Calculated properties

With a mean-field microkinetic model on optB88-vdW//rev-vdW-DF2 (worse than guessing on published processes), we obtain for thermal ALD of NiSi on Ni/Si-terminated NiSi(111) from NiCl2, then SiHCl3, then H2 (doses: 10 Pa for 2 s then 100 Pa for 10 s then 100 Pa for 10 s, with 5 s purges) (remark: this model missed its lab check; growth may be false or begin too cold, as the functionals may put it too far downhill; growth from the precursor alone may be false; self-limited growth; the amount may depend on the film's assumed reach; the deposit may be partly another silicide or the metal) a net Ni loading per cycle at T = 400 °C of 22 atoms/nm² and a net Si loading per cycle at T = 400 °C of 18 atoms/nm².